Compound; System; Theory; Remark; Result
amorphous In-Zn oxide (In:Zn = 5:1); "O atom (bonded to 2 In and 2 Zn; 2.86 Å from the defect) at an O vacancy (charge +2; the missing O was bonded to 3 In; nearest metals In at 2.2 Å, In at 2.4 Å, In at 2.7 Å, Zn at 2.9 Å and In at 3.4 Å)"; HSE06 on r²SCAN geometries; "such values missed their lab check; a learned potential made the glass"; quadrupole coupling C_Q of ¹⁷O -4.36 MHz
amorphous In-Zn oxide (In:Zn = 2:1); O atom (bonded to 4 In at 2.05 to 2.29 Å), defect-free, quenched sample 3; HSE06 on r²SCAN geometries; "such values missed their lab check; a learned potential made the glass"; quadrupole coupling C_Q of ¹⁷O -2.88 MHz
non-crystalline Ga-Zn oxide of metal composition Ga:Zn = 1:2; "O atom (bonded to 1 Ga and 3 Zn; 2.55 Å from the defect) at an O vacancy (charge 0; the missing O was bonded to 1 Ga and 3 Zn; nearest metals Ga at 1.4 Å, Zn at 1.6 Å, Zn at 2.2 Å, Zn at 2.3 Å and Zn at 3.2 Å)"; LAK on r²SCAN geometries; "such values missed their lab check; a learned potential made the glass"; quadrupole coupling C_Q of ¹⁷O 2.89 MHz
amorphous oxide with a metal composition of In:Ga:Zn = 3:2:1; O atom (bonded to 2 In and 1 Ga at 1.80 to 2.19 Å), melt-quench model no. 8, without defects; HSE06 on r²SCAN geometries; "such values missed their lab check; a learned potential made the glass"; quadrupole coupling C_Q of ¹⁷O 5.05 MHz
amorphous oxide with a metal composition of In:Ga:Zn = 10:1:1; "O atom (bonded to 3 In; to 4 In without the defect; 3.25 Å from the defect) at an O vacancy holding one H (charge -1; as H on metal; the missing O was bonded to 3 In; nearest metals In at 1.8 Å, In at 2.2 Å, In at 2.2 Å, In at 2.9 Å and In at 3.6 Å)"; HSE06 on r²SCAN geometries; "such values missed their lab check; a learned potential made the glass; it may ionize in a larger cell; metals trap two of the electrons, and in HSE06 such forms are almost never as stable as charge +1; the sign means little, as η is near 1"; quadrupole coupling C_Q of ¹⁷O -2.95 MHz
non-crystalline In-Ga oxide of metal composition In:Ga = 1:2; "O atom (bonded to 1 In and 3 Ga; to 1 In and 2 Ga without the defect; 2.75 Å from the defect) at an O vacancy holding one H (charge -1; as H on metal; the missing O was bonded to 3 In and 1 Ga; nearest metals Ga at 1.8 Å, In at 2.2 Å, In at 2.4 Å, In at 2.7 Å and Ga at 2.8 Å)"; LAK on r²SCAN geometries; "such values missed their lab check; a learned potential made the glass; metals trap two of the electrons, and in HSE06 such forms are almost never as stable as charge +1; includes a lasting rearrangement of the glass"; quadrupole coupling C_Q of ¹⁷O 2.43 MHz
amorphous In-Ga oxide (In:Ga = 2:1); "O atom (bonded to 4 In; 3.46 Å from the defect) at an O vacancy with one H 4.1 Å away (charge -1; as H on metal; the missing O was bonded to 1 In and 2 Ga; the metals nearest to the vacant site are In at 1.6 Å, In at 1.6 Å, In at 2.9 Å, In at 3.2 Å and Ga at 3.5 Å)"; r2SCAN; "such values missed their lab check; a learned potential made the glass; metals trap two of the electrons, and in HSE06 such forms are almost never as stable as charge +1; the sign means little, as η is near 1"; "quadrupole coupling C_Q of ¹⁷O -2.55 MHz; field-gradient asymmetry η 0.90"
non-crystalline In-Zn oxide of metal composition In:Zn = 1:1; "O atom (neighbours Zn at 1.94 Å (which has 4 O), Zn at 2.02 Å (4 O), In at 2.17 Å (6 O), In at 2.47 Å (4 O); 3.9 Å from the defect) at an O vacancy holding one H (charge -1; as H on metal; the missing O was bonded to 1 In and 2 Zn; nearest metals Zn at 1.7 Å, In at 1.9 Å, Zn at 2.0 Å, Zn at 3.1 Å and Zn at 3.4 Å)"; LAK on r²SCAN geometries; "such values missed their lab check; a learned potential made the glass; it may ionize in a larger cell; metals trap two of the electrons, and in HSE06 such forms are almost never as stable as charge +1"; "quadrupole coupling C_Q of ¹⁷O -2.39 MHz; field-gradient asymmetry η 0.65"
non-crystalline In-Ga oxide of metal composition In:Ga = 1:1; "O atom (bonded to 1 In and 2 Ga; 3.96 Å from the defect) at an O vacancy (charge +2; the missing O was bonded to 3 In and 1 Ga; nearest metals In at 2.1 Å, Ga at 2.2 Å, In at 2.3 Å, In at 2.6 Å and Ga at 3.4 Å)"; r2SCAN; "such values missed their lab check; a learned potential made the glass"; "quadrupole coupling C_Q of ¹⁷O -2.58 MHz; field-gradient asymmetry η 0.56"
non-crystalline Ga-Zn oxide of metal composition Ga:Zn = 1:1; "O atom (bonded to 2 Ga and 1 Zn; to 2 Ga and 2 Zn without the defect; 3.03 Å from the defect) at an O vacancy (charge +2; the missing O was bonded to 1 Ga and 3 Zn; nearest metals Ga at 2.1 Å, Zn at 2.7 Å, Zn at 2.8 Å, Zn at 2.9 Å and Ga at 3.2 Å)"; LAK on r²SCAN geometries; "such values missed their lab check; a learned potential made the glass; includes a lasting rearrangement of the glass"; quadrupole coupling C_Q of ¹⁷O 5.60 MHz
a-InGaZnO₄ cooled at a rate of 3 × 10¹² K/s; "O atom (bonded to 1 In, 2 Ga and 1 Zn; 2.96 Å from the defect) at interstitial H (charge -1; as H on metal; nearest metals Zn at 1.6 Å, Ga at 1.7 Å, Zn at 3.0 Å, Ga at 3.2 Å and In at 3.3 Å)"; HSE06 on r²SCAN geometries; "such values missed their lab check; a learned potential made the glass; usually not the lowest form at this charge"; quadrupole coupling C_Q of ¹⁷O 2.83 MHz
amorphous In-Ga-Zn oxide (In:Ga:Zn = 3:1:1); "O atom (bonded to 2 In and 1 Zn; to 3 In and 1 Zn without the defect; 1.55 Å from the defect) at interstitial H (charge -1; as a hydroxyl; nearest metals Zn at 2.5 Å, In at 2.6 Å, In at 2.6 Å, Ga at 2.6 Å and In at 2.9 Å)"; r2SCAN; "such values missed their lab check; a learned potential made the glass; metals trap two of the electrons, and in HSE06 such forms are almost never as stable as charge +1; includes a lasting rearrangement of the glass"; "quadrupole coupling C_Q of ¹⁷O 3.54 MHz; field-gradient asymmetry η 0.84"
non-crystalline In-Ga oxide of metal composition In:Ga = 3:1; "O atom (bonded to 2 In and 1 Ga; 3.00 Å from the defect) at interstitial H (charge -1; as H on metal; nearest metals In at 1.7 Å, In at 2.1 Å, In at 2.9 Å, Ga at 3.0 Å and In at 3.6 Å)"; r2SCAN; "such values missed their lab check; a learned potential made the glass; usually not the lowest form at this charge; includes a lasting rearrangement of the glass"; "quadrupole coupling C_Q of ¹⁷O 4.89 MHz; field-gradient asymmetry η 0.59"
non-crystalline In-Zn oxide of metal composition In:Zn = 1:2; "O atom (bonded to 1 In and 3 Zn; 3.02 Å from the defect) at an O vacancy (charge 0; the missing O was bonded to 2 In and 1 Zn; nearest metals Zn at 1.6 Å, In at 1.7 Å, In at 1.8 Å, In at 3.3 Å and Zn at 3.6 Å)"; HSE06 on r²SCAN geometries; "such values missed their lab check; a learned potential made the glass; the sign means little, as η is near 1"; quadrupole coupling C_Q of ¹⁷O 2.38 MHz
amorphous oxide with a metal composition of In:Ga:Zn = 1:2:1; "O atom (bonded to 1 In, 1 Ga and 1 Zn; 2.66 Å from the defect) at an O vacancy holding one H (charge -1; as H on metal; the missing O was bonded to 1 In and 2 Ga; nearest metals Ga at 1.9 Å, In at 2.0 Å, Ga at 2.5 Å, Zn at 2.7 Å and In at 3.1 Å)"; HSE06 on r²SCAN geometries; "such values missed their lab check; a learned potential made the glass; metals trap two of the electrons, and in HSE06 such forms are almost never as stable as charge +1; includes a lasting rearrangement of the glass"; quadrupole coupling C_Q of ¹⁷O 2.30 MHz
non-crystalline In-Ga oxide of metal composition In:Ga = 1:5; "O atom (bonded to 1 In and 2 Ga; 2.55 Å from the defect) at an O vacancy with one H 2.2 Å away (charge -1; as H on metal; the missing O was bonded to 3 Ga; the metals nearest to the vacant site are Ga at 1.5 Å, Ga at 1.6 Å, Ga at 2.2 Å, In at 3.2 Å and Ga at 3.4 Å)"; LAK on r²SCAN geometries; "such values missed their lab check; a learned potential made the glass; metals trap two of the electrons, and in HSE06 such forms are almost never as stable as charge +1"; quadrupole coupling C_Q of ¹⁷O 4.45 MHz
amorphous oxide with a metal composition of In:Ga:Zn = 2:3:1; "O atom (bonded to 1 In, 1 Ga and 1 Zn; 2.86 Å from the defect) at an O vacancy holding one H (charge -1; as H on metal; the missing O was bonded to 2 In, 1 Ga and 1 Zn; nearest metals In at 2.1 Å, Zn at 2.1 Å, Ga at 2.3 Å, In at 2.9 Å and Ga at 3.4 Å)"; HSE06 on r²SCAN geometries; "such values missed their lab check; a learned potential made the glass; it may ionize in a larger cell; metals trap two of the electrons, and in HSE06 such forms are almost never as stable as charge +1"; quadrupole coupling C_Q of ¹⁷O 4.32 MHz
glassy Ga₂O₃; O atom (bonded to 3 Ga at 1.84 to 2.04 Å) (the higher in coupling of 2 such), melt-quench model no. 7, without defects; HSE06 on r²SCAN geometries; "such values missed their lab check; a learned potential made the glass"; quadrupole coupling C_Q of ¹⁷O 7.01 MHz
non-crystalline Ga-Zn oxide of metal composition Ga:Zn = 5:1; O atom (bonded to 2 Ga and 1 Zn at 1.83 to 2.01 Å), melt-quench model no. 8, without defects; HSE06 on r²SCAN geometries; "such values missed their lab check; a learned potential made the glass"; quadrupole coupling C_Q of ¹⁷O 3.09 MHz
amorphous oxide with a metal composition of In:Ga:Zn = 1:4:1; "O atom (bonded to 3 Ga; 2.74 Å from the defect) at an O vacancy holding one H (charge -1; as H on metal; the missing O was bonded to 2 Ga and 1 Zn; nearest metals Zn at 1.6 Å, Ga at 1.7 Å, Ga at 1.9 Å, Ga at 3.2 Å and Ga at 3.2 Å)"; LAK on r²SCAN geometries; "such values missed their lab check; a learned potential made the glass; metals trap two of the electrons, and in HSE06 such forms are almost never as stable as charge +1"; quadrupole coupling C_Q of ¹⁷O 5.71 MHz
non-crystalline Ga-Zn oxide of metal composition Ga:Zn = 2:1; O atom (bonded to 1 Ga and 2 Zn at 1.82 to 1.95 Å), melt-quench model no. 8, without defects; r2SCAN; "such values missed their lab check; a learned potential made the glass"; "quadrupole coupling C_Q of ¹⁷O 4.91 MHz; field-gradient asymmetry η 0.21"
amorphous oxide with a metal composition of In:Ga:Zn = 1:1:4; O atom (bonded to 4 Zn at 1.93 to 2.05 Å), melt-quench model no. 6, without defects; r2SCAN; "such values missed their lab check; a learned potential made the glass"; "quadrupole coupling C_Q of ¹⁷O 3.61 MHz; field-gradient asymmetry η 0.42"
amorphous Ga-Zn oxide (Ga:Zn = 1:5); "O atom (bonded to 4 Zn; 2.92 Å from the defect) at an O vacancy (charge +2; the missing O was bonded to 1 Ga and 2 Zn; nearest metals Zn at 2.2 Å, Zn at 2.3 Å, Ga at 2.7 Å, Ga at 3.1 Å and Zn at 3.3 Å)"; LAK on r²SCAN geometries; "such values missed their lab check; a learned potential made the glass; includes a lasting rearrangement of the glass"; quadrupole coupling C_Q of ¹⁷O 4.25 MHz
amorphous oxide with a metal composition of In:Ga:Zn = 1:3:6; O atom (bonded to 1 In, 2 Ga and 1 Zn at 1.88 to 2.23 Å), melt-quench model no. 6, without defects; HSE06 on r²SCAN geometries; "such values missed their lab check; a learned potential made the glass"; quadrupole coupling C_Q of ¹⁷O -1.67 MHz